tetragonal ScNiC$_{2}$ (100) in #129, film thickness 6.7 Å
functional: HSE06
remark: doubtful: it includes the strain energy of another functional's geometry
surface energy γ: 2.14 J/m2

AgVF6 in C2/m, (100) surface, 7.8 Å film
functional: HSE06
remark: doubtful: it includes the strain energy of another functional's geometry
surface energy γ: 0.03 J/m2

rhombohedral ordered ScP$_{0.5}$As$_{0.5}$ (11-20) in #166, film thickness 3.8 Å
functional: HISS
remark: doubtful: it includes the strain energy of another functional's geometry
surface energy γ: 1.29 J/m2

monoclinic Pt$_{2}$Pd$_{2}$Sn (100) in #12, film thickness 9.4 Å
functional: PBEsol
surface energy γ: 1.61 J/m2